DFT results

[HSE06] GaIn4NAs4 (space group I-4, #82), neutral vacant indium site, 30-atom cell, from the pure elements (remark: doubtful: it includes the strain energy of another functional's geometry): formation enthalpy = 4.66 eV